First-principles data

Formula, Case, Theory, Remark, Isotropic ¹¹B hyperfine coupling a [MHz], Axial ¹¹B hyperfine coupling b (A∥ = a + 2b) [MHz]
cubic BN, "O atom occupying a N lattice site, charge 0, spin 1/2, about Td symmetry, nucleus: B with 4 N at 1.56 to 1.57 Å, 2.56 Å from the atom with the most spin, mean of 12 alike", r²SCAN on HSE06 geometries, this charge is never the stable one; may not be the lowest state of this charge; not fully relaxed; the cell is far too small for this state; in a test radical the isotropic part was over 25% off the all-electron value, 1.59, 0.66